Computed values

With r2SCAN+rVV10, we obtain for a 2-atom Ag cluster on the bare TiN(100) surface (unreacted with the surface) (remark: this method missed its lab check) an energy of the heaped or upright form less the flat-lying form of 0.32 eV. With r2SCAN+rVV10, we obtain for a 4-atom Mg cluster on Si(111), with one H on each top Si atom (unreacted with the surface) (remark: this method missed its lab check; a larger cell may hold a lower, longer shape; rests on an intact structure that is metastable against reacting with the surface) an energy of the heaped or upright form less the flat-lying form of -0.42 eV. With HSE06+D3(BJ)//r2SCAN+rVV10, we obtain for a 2-atom Ta cluster on the bare α-Al2O3(0001) surface (unreacted with the surface) (remark: the same calculation in r2SCAN+rVV10 missed its lab check) an energy of the heaped or upright form less the flat-lying form of 0.61 eV. With DFT-PBEsol, we obtain for 5-atom antimony nucleus on α-cristobalite SiO2(101) bearing 4.9 single (non-geminal) silanols per nm² (unreacted with the surface) (remark: the same calculation in r2SCAN+rVV10 missed its lab check; the flat form isn't level) an energy of the heaped or upright form less the flat-lying form of -1.03 eV.